DFT results

At the r2SCAN level, the (001) face of β-AlLiH4 (13.0 Å film) shows an E_surf of 0.15 J m-2.
According to HSE03+SOC, the (100) face of Ag2Ca3F8 (#10) (13.3 Å film) (remark: doubtful: it includes the strain energy of another functional's geometry) has an E_surf of 0.25 J m-2.
According to LDA, the (110) face of Rh8Nb (#139) (11.4 Å film) (remark: doubtful: it includes the strain energy of another functional's geometry) has an E_surf of 2.83 J m-2.
According to r²SCAN+D4, the (100) surface of CaLa2ThN4 (I4/mmm) (10.2 Å film) has an E_surf of 0.81 J m-2.
According to r2SCAN, the (110) face of Ir4ScY3 (#123) (9.3 Å film) has an E_surf of 1.65 J m-2.
According to MACE-MPA-0 (machine-learned potential), the (001) face of PdTi4S8 (#119) (9.9 Å film) has an E_surf of 0.27 J m-2.
At the r2SCAN level, the (11-20) face of In3Se (#166) (5.9 Å film) shows an E_surf of 0.33 J m-2.
At the HSEsol level, the (100) face of TaLaGe (#129) (8.1 Å film) (remark: doubtful: it includes the strain energy of another functional's geometry) shows an E_surf of 1.67 J m-2.